{"formula": "I4/mcm Nb₅Si₃ (110) on a Fm3̄m Au (111) substrate", "xc": "r2SCAN+rVV10", "work of separation [J/m²]": 3.38, "shortest distance across [Å]": 2.46, "contact potential [eV]": -1.23}